At the r2SCAN+rVV10 level, the reaction [C2H3O2]* + MoF6 → F* + [C2H3O2]MoF5 at a full inhibitor layer of acetic acid (bound by AcOH + OH* → C2H3O2* + H2O; 3.4 per nm²), less one molecule per cell, on a-SiO2 (4.1 OH/nm²) (1.45 nm² cell) (remark: not checked against measurements; from a constrained structure, not a true saddle; one patch of a glass that a learned potential made; the slab has a lower form) shows a transition-state energy (relative to the separated reactants) of 0.32 eV and an activation barrier (from the adsorbed state) of 0.73 eV.

According to rev-vdW-DF2//r2SCAN+rVV10, the reaction [C3H8N]* + HfCp(NMe2)3 → NMe2* + [C3H8N]Hf(C5H5)(NMe2)2* (HfCp(NMe2)3 = (cyclopentadienyl)tris(dimethylamido)hafnium) at a full inhibitor layer of trimethylamine (bound by NMe3 → C3H8N* + ½ H2; 3.2 per nm²) on pristine Ru(0001) (1.57 nm² cell) (remark: not checked against measurements; an unconfirmed saddle) has a transition-state energy (relative to the separated reactants) of 1.85 eV and an activation barrier (from the adsorbed state) of 2.56 eV.

According to r2SCAN+rVV10, the reaction O-H* + AlMe2(OiPr) → O-AlMe2* + iPrOH (AlMe2(OiPr) = isopropoxodimethylaluminium) at a full inhibitor layer of acetylacetone (enol) (bound by Hacac + OH* → C5H7O2* + H2O; 3.6 per nm²) on a-Al2O3 (7.2 OH/nm²) (1.11 nm² cell) (remark: not checked against measurements; one patch of a glass that a learned potential made; the slab has a lower form) has a transition-state energy (relative to the separated reactants) of 0.60 eV, an activation barrier (from the adsorbed state) of 2.22 eV, a shift of the transition-state energy by the inhibitor (inhibited less uninhibited surface, each at its best site) of 3.01 eV, a reaction energy (from the separated reactants to the adsorbed products) of -0.55 eV and a reaction energy (from the separated reactants to the separated products) of -0.92 eV.

According to optB88-vdW//r2SCAN+rVV10, the reaction [C5H7O2]* + Hf(MeCp)2Me(OMe) → Me* + [C5H7O2]Hf(MeCp)2(OMe)* (Hf(MeCp)2Me(OMe) = methoxo(methyl)bis(methylcyclopentadienyl)hafnium) at a full inhibitor layer of acetylacetone (enol) (bound by Hacac + OH* → C5H7O2* + H2O; 3.3 per nm²), less one molecule per cell, on a-HfO2 (6.7 OH/nm²) (1.19 nm² cell) (remark: not checked against measurements; one patch of a glass that a learned potential made) has a transition-state energy (relative to the separated reactants) of 1.33 eV and an activation barrier (from the adsorbed state) of 2.45 eV.